First-principles data

Formula & Space group & System & Method & Result \\
\hline
cadmium selenide & No. 216 & in shear on (111) along [11-2], other stresses relaxed & r2SCAN meta-GGA & volumetric strain at a shear strain of 1.4% 0.0 %; volumetric strain at a shear strain of 3.5% -0.1 %; volumetric strain at a shear strain of 7% -0.2 %; volumetric strain at a shear strain of 10.5% -0.5 %; volumetric strain at a shear strain of 14% -0.8 %; volumetric strain at a shear strain of 17.5% -1.3 % \\
Al3Sc & Pm-3m & L12 structure, in uniaxial strain normal to (110), lateral lattice held & r2SCAN meta-GGA & volume change at 18% tensile strain 18.0 %; volume change at 21% tensile strain 21.0 % \\